formula  space group  case  functional  average Fermi velocity [×10⁵ m/s]
CaCuSn  Imm2, orthorhombic  r2SCAN-relaxed structure, a < c < b  LAK  5.62